Simulation summary

Task: estimate the PBEsol at r²SCAN's lattice result for the (O_i–Sn_Ga) defect complex in InGaZnO4 [P2/m] (row-ordered Ga/Zn, charge state -1, Cs symmetry) (remark: further local modes may be missing).
Answer: mean O–Zn distance (defect O to 2 Zn neighbours) 1.873 Å